Simulation summary

PW91 run on orthorhombic Ti3Sn(001) slab, t_film = 9.5 Å finished: workfunction = 3.93 eV
BLYP run on VCr3 in No. 225 finished: electronic density of states near the Fermi level (within about 0.4 eV) = 0.681 states/eV per atom